| Formula | Symmetry | Case | Theory | Remark | Result | experiment |
|---|---|---|---|---|---|---|
| In2S3 | R-3m | sheet, 2 layers | revPBE+D3 | - | calculated lowest direct bandgap 1.266 eV | bulk In2S3 (β, I41/amd): smallest direct gap 2.03 eV (300 K, optical) |
| SnSiO<sub>4</sub> | P-42<sub>1</sub>m | (100) surface, 4.5 Å thick | HSE06@PBE | - | ionization potential 9.30 eV | - |
| Nb<sub>2</sub>N<sub>3</sub> | P-3m1 | - | r2SCAN | - | volume per atom 10.5 Å³ per atom | - |
| GaAl<sub>3</sub>As<sub>4</sub> | Pm | - | PBE | - | lattice parameter along the a axis 6.657 angstrom; b-axis length 4.047 angstrom; cell parameter along the c axis 7.007 angstrom | - |
| MnNbAs2 | - | (10-10) film, about 9 Å thick | PBEsol | - | density of states N(E) averaged over approximately E<sub>F</sub> ± 0.2 eV 0.761 states/eV per atom; spin polarization around the Fermi energy -33.59 %; largest local spin magnetic moment μ<sub>spin</sub> 3.270 μB | - |
| Al<sub>4</sub>SbAs<sub>3</sub> | P-43m | - | PBE | - | D<sub>calc</sub> 3.753 g/cm3; average distance from each atom to its closest neighbor 2.523 angstrom; lattice parameter along the a axis 5.859 angstrom; average distance d<sub>avg</sub> from Sb to the 4 nearest atoms 2.629 angstrom; average distance d<sub>avg</sub> from As to the 4 nearest atoms 2.508 angstrom | - |
| BeTiB | P-6m2 | (11-20) surface, 4.9 Å thick | LDA | - | electron work function 4.51 eV | - |
| Ba2H3NO6 | P-62m | Y substituting for Ba, 1 in 4 | AM05 | - | cell spin magnetic moment 1 μB; largest local spin magnetic moment μ<sub>spin</sub> 0.170 μB | - |
| Ba<sub>2</sub>YNbO<sub>6</sub> | Fm-3m | (110) surface, 11.9 Å thick | HSE06@PBE | - | electron affinity χ 2.43 eV | - |
| Zr<sub>2</sub>Ti<sub>2</sub>VN<sub>5</sub> | Imm2 | - | PBEsol | - | E<sub>form</sub> -1.70 eV/atom | - |
| LaRh<sub>3</sub>B<sub>2</sub> | P6/mmm | neutral B-site vacancy, 36-atom cell, chemical potentials of the pure elements | MACE-MPA-0 (machine-learned potential) | - | formation enthalpy 1.05 eV | - |
| InAlPAs | R3m | (11-20) surface, 4.1 Å thick | PBE | - | electron affinity χ 3.63 eV | - |
| GaB<sub>5</sub>Sb<sub>6</sub> | Cm | - | PBE | - | E<sub>form</sub> 0.38 eV/atom | - |
| KAgBr<sub>2</sub> | P-3m1 | - | PBE+D3 | - | electron effective mass m* 0.30 mₑ | - |
| SbVTeSe<sub>3</sub> | - | atomically thin sheet | PBEsol | - | net spin moment 0.15 Bohr magnetons per atom | - |
| SnGeCSi<sub>9</sub> | Cm | - | PET-OMAD-S (machine-learned potential) | - | v<sub>t</sub> (polycrystal) 3.847 km/s; Debye characteristic temperature from elastic data 474.9 K | - |
| ZrGe<sub>2</sub>Si<sub>3</sub>N<sub>8</sub> | Pm | - | LDA | - | volume per atom 11.8 Å³ per atom | - |
| NbW2CN2 | P-6m2 | Cl substituting for N, 1 in 8 | PBEsol | - | lattice parameter along the a axis 2.923 angstrom; cell parameter along the c axis 8.666 angstrom; average distance from the impurity site to the 6 nearest atoms 2.328 angstrom; atomic volume change ΔΩ/Ω<sub>0</sub> 3.492 % | - |
| In<sub>2</sub>Ga<sub>2</sub>Se<sub>3</sub>Te | P3m1 | Pb substitutional on In (site 1 of 2), 1 out of 8 | rSCAN | doubtful: the moment doesn't fit the electron count, so bands are partly filled on this k-mesh | calculated E<sub>LUMO</sub> − E<sub>HOMO</sub> 0.000 eV | - |
| GeTiO<sub>4</sub> | P-42<sub>1</sub>m | (100) surface, 6.8 Å thick | LDA | - | electron affinity χ 6.03 eV | - |
| Si<sub>3</sub>GeSn<sub>2</sub> | Imm2 | - | HSE06@PBE | - | calculated electronic band gap 0.75 eV | - |
| In<sub>3</sub>GaAs<sub>4</sub> | R3m | Si substitutional on Ga, 1 out of 4 | r2SCAN | doubtful | substitution energy 1.42 eV | - |
| Ga<sub>2</sub>AlP<sub>3</sub> | P3m1 | (11-20) surface, 5.8 Å thick | PET-OMAD-S+D3(BJ) (machine-learned potential) | - | surface energy 1.25 J/m^2 | - |
| Li<sub>3</sub>Ag<sub>2</sub> | P4/mmm | (110) surface, 6.7 Å thick | PET-OMAD-S (machine-learned potential) | - | surface energy 0.66 J/m^2 | - |
| Sn<sub>3</sub>GeO<sub>8</sub> | Immm | neutral O-site vacancy (site 1 of 3), 24-atom supercell | LDA | - | average nearest-neighbor outward relaxation at the defect site -0.093 angstrom; maximum host-atom displacement 0.231 angstrom | - |
| WSiC<sub>2</sub> | P6<sub>3</sub>mc | (11-20) surface, 7.7 Å thick | PBEsol | - | density of states N(E) averaged over approximately E<sub>F</sub> ± 0.2 eV 0.299 states/eV per atom | - |
| TiPI | P3m1 | Se substitutional on P, 1 out of 9 | optB88-vdW | - | cell spin magnetic moment 0.994 μB; largest local spin magnetic moment μ<sub>spin</sub> 0.146 μB | - |
| B<sub>2</sub>AlN<sub>3</sub> | P3m1 | Si substitutional on B (site 2 of 4), doped with 25% silicon | r2SCAN | - | cell spin magnetic moment 0.939 μB; largest local spin magnetic moment μ<sub>spin</sub> 0.164 μB | - |
| GaBNP | R3m | (11-20) surface, 9.6 Å thick | PBE+D4 | - | calculated electronic band gap 0.92 eV | - |
| TiNbGe<sub>4</sub> | F222 | (110) surface, 4.4 Å thick | PBE | - | density of states N(E) averaged over approximately E<sub>F</sub> ± 0.2 eV 0.428 states/eV per atom | - |
| Mg<sub>3</sub>Ni<sub>18</sub>Pt<sub>2</sub>B<sub>6</sub> | Immm | dopants on nearby sites | PET-OMat-S (machine-learned potential) | - | pair interaction energy E<sub>int</sub> (negative values indicate attraction) 0.202 eV | - |
| ScAlN<sub>2</sub> | R-3m | (11-20) surface, 7.6 Å thick | WC | - | electron affinity χ 2.90 eV | - |